Calculated properties

With DFT (PBEsol), we obtain for tetragonal CrCoPt2 (P4/mmm) (+1.5% biaxial strain in the (001) plane) (remark: doubtful) a density of states within about 0.2 eV of the Fermi level of 1.030 states/eV per atom, a mean Fermi velocity of 2.842 10⁵ m/s, a spin polarisation near the Fermi level of 89.54 %, a largest spin moment on one atom of 2.649 μB, an energy relative to the unstrained cell of 6.997 meV/atom and a mean in-plane stress, positive in tension of 5.385 GPa.
Calculations on orthorhombic Ta2Mo5Co (Pmmm) with hybrid DFT (HSE06) yield a density of states within about 0.2 eV of the Fermi level of 0.395 states/eV per atom, a spin polarisation near the Fermi level of -0.46 % and a largest spin moment on one atom of 1.911 μB.